First-principles data

HSE06 hybrid DFT run on FeLiCs2Cl6, (110)-oriented film, t ≈ 14 Å, outermost Cl atoms replaced with Br finished: electron affinity = 5.44 eV
MS0 run on Zr4CaSr3O12 (Pm, #6) (remark: doubtful) finished: hole effective mass mh* harmonically averaged over directions = 4.204 mₑ
GGA-PBEsol run on CuNiSr2 (P6_3/mmc, #194) (remark: without LO-TO splitting) finished: maximum zone-center phonon frequency (no LO-TO splitting) = 212 1/cm
r2SCAN-L run on MoTiCN (P6_3mc, #186), neutral Mo_Ti defect, 32-atom supercell, referenced to the pure elements (remark: doubtful: it includes the strain energy of another functional's geometry) finished: formation energy = 0.96 eV